Simulation summary

compound & space group & method & result \\
\hline
ScMg₂Ir & No. 63 & r2SCAN & electric field gradient Vzz at Ir 14.8 ×10²¹ V/m²; Ir quadrupolar asymmetry parameter ηQ 0.75; abs(CQ) for Ir 292 MHz; highest pure quadrupole resonance frequency of iridium 159 MHz \\
Ir₂ZnIn₄ & No. 166 & r2SCAN & electric field gradient Vzz at Ir -5.26 ×10²¹ V/m²; Ir quadrupolar asymmetry parameter ηQ 0.00; abs(CQ) for Ir 104 MHz; highest pure quadrupole resonance frequency of iridium 51.9 MHz \\
BaNiPtIn₂ & No. 129 & r2SCAN & electric field gradient Vzz at Pt -9.93 ×10²¹ V/m²; Pt quadrupolar asymmetry parameter ηQ 0.00 \\
Yb₃TaO₆ & No. 12 & r2SCAN & electric field gradient Vzz at Ta -6.49 ×10²¹ V/m²; Ta quadrupolar asymmetry parameter ηQ 0.14; abs(CQ) for Ta 497 MHz; highest pure quadrupole resonance frequency of tantalum 106 MHz \\
Y2Ni3AuGe4 & P-4m2 & r2SCAN & electric field gradient Vzz at Au -3.18 ×10²¹ V/m²; Au quadrupolar asymmetry parameter ηQ 0.00; abs(CQ) for Au 42.0 MHz; highest pure quadrupole resonance frequency of gold 21.0 MHz \\
C₁₄H₁₃AuClN₃ & No. 2 & r2SCAN+rVV10 & electric field gradient Vzz at Au -65.0 ×10²¹ V/m²; Au quadrupolar asymmetry parameter ηQ 0.08; abs(CQ) for Au 860 MHz; highest pure quadrupole resonance frequency of gold 430 MHz \\
CoIr & P-6m2 & r2SCAN & electric field gradient Vzz at Ir -0.45 ×10²¹ V/m²; Ir quadrupolar asymmetry parameter ηQ 0.00 \\
La5IrAu2N & Cmc21 & r2SCAN & electric field gradient Vzz at Ir -6.92 ×10²¹ V/m²; Ir quadrupolar asymmetry parameter ηQ 0.26; abs(CQ) for Ir 136 MHz; highest pure quadrupole resonance frequency of iridium 69.0 MHz \\
CuAgAu₂ & No. 123 & r2SCAN & electric field gradient Vzz at Au 5.77 ×10²¹ V/m²; Au quadrupolar asymmetry parameter ηQ 0.00; abs(CQ) for Au 76.3 MHz; highest pure quadrupole resonance frequency of gold 38.2 MHz \\
SrMg₄Au & No. 51 & r2SCAN & electric field gradient Vzz at Au 4.92 ×10²¹ V/m²; Au quadrupolar asymmetry parameter ηQ 0.94 \\
CsAu(SO4)2 & P21/c & r2SCAN & electric field gradient Vzz at Au 2.32 ×10²¹ V/m²; Au quadrupolar asymmetry parameter ηQ 0.71 \\
BaAu₂Si₂ & No. 139 & r2SCAN & electric field gradient Vzz at Au -2.94 ×10²¹ V/m²; Au quadrupolar asymmetry parameter ηQ 0.00; abs(CQ) for Au 38.9 MHz; highest pure quadrupole resonance frequency of gold 19.4 MHz \\
Pd3Au3Al2 & P-62m & r2SCAN & electric field gradient Vzz at Au -8.52 ×10²¹ V/m²; Au quadrupolar asymmetry parameter ηQ 0.36 \\
FeNi2Ir & Pmmn & r2SCAN & electric field gradient Vzz at Ir -5.16 ×10²¹ V/m²; Ir quadrupolar asymmetry parameter ηQ 0.27; abs(CQ) for Ir 102 MHz; highest pure quadrupole resonance frequency of iridium 51.6 MHz \\
Sr4AgZn2 & I4/mmm & r2SCAN & electric field gradient Vzz at Sr 4.43 ×10²¹ V/m²; Sr quadrupolar asymmetry parameter ηQ 0.18; abs(CQ) for Sr 32.7 MHz; highest pure quadrupole resonance frequency of strontium 5.43 MHz \\
Mn₂AuI₈ & No. 12 & r2SCAN+U+rVV10 & electric field gradient Vzz at Au 11.7 ×10²¹ V/m²; Au quadrupolar asymmetry parameter ηQ 0.10 \\
Hg & No. 65 & r2SCAN & electric field gradient Vzz at Hg -7.41 ×10²¹ V/m²; Hg quadrupolar asymmetry parameter ηQ 0.10; abs(CQ) for Hg 69.3 MHz; highest pure quadrupole resonance frequency of mercury 34.7 MHz \\
Y₆PtIn₂ & No. 189 & r2SCAN & electric field gradient Vzz at Pt 40.4 ×10²¹ V/m²; Pt quadrupolar asymmetry parameter ηQ 0.00 \\
Cs₃Hg₂PaSe₆ & No. 12 & r2SCAN+rVV10 & electric field gradient Vzz at Hg -54.0 ×10²¹ V/m²; Hg quadrupolar asymmetry parameter ηQ 0.00; abs(CQ) for Hg 505 MHz; highest pure quadrupole resonance frequency of mercury 253 MHz; electric field gradient Vzz at Pa -27.1 ×10²¹ V/m²; Pa quadrupolar asymmetry parameter ηQ 0.38 \\
Sc₃RuPt₂Ge₃ & No. 38 & r2SCAN & electric field gradient Vzz at Ru -1.10 ×10²¹ V/m²; abs(CQ) for Ru 12.2 MHz; highest pure quadrupole resonance frequency of ruthenium 3.36 MHz; electric field gradient Vzz at Pt -7.65 ×10²¹ V/m²; Pt quadrupolar asymmetry parameter ηQ 0.29 \\
YPtSi2 & Immm & r2SCAN & electric field gradient Vzz at Pt -6.04 ×10²¹ V/m²; Pt quadrupolar asymmetry parameter ηQ 0.67 \\
Sc₄MgC₂Se & No. 187 & r2SCAN & electric field gradient Vzz at Se 7.34 ×10²¹ V/m² \\
ScTiAu₄Ga₂ & No. 123 & r2SCAN & electric field gradient Vzz at Au -1.06 ×10²¹ V/m²; Au quadrupolar asymmetry parameter ηQ 0.99; abs(CQ) for Au 14.1 MHz; highest pure quadrupole resonance frequency of gold 8.12 MHz \\
Pt₂Ag₄Au₃ & No. 2 & r2SCAN & electric field gradient Vzz at Pt -2.92 ×10²¹ V/m²; Pt quadrupolar asymmetry parameter ηQ 0.63 \\